DFT results

Experiment gives unstrained AgAlTe2 (chalcopyrite, I-42d) a band gap of 2.35 eV. silver aluminium telluride (space group I$\bar{4}$2d, No. 122) ((100) biaxial strain, ε = +1.5%) was studied in HSEsol, where its computed energy band gap equals 1.93 eV.